First-principles data

NH4NaMnP2O7·3H2O (Cc) by r²SCAN+U and HSE06 (remark: signs depend on the cell's orientation) -> piezoelectric stress coefficient (e11) -0.10 C/m², piezoelectric stress coefficient (e12) 0.06 C/m², piezoelectric stress coefficient (e13) 0.03 C/m², piezoelectric stress coefficient (e15) 0.03 C/m², piezoelectric stress coefficient (e24) -0.05 C/m², piezoelectric stress coefficient (e26) -0.09 C/m²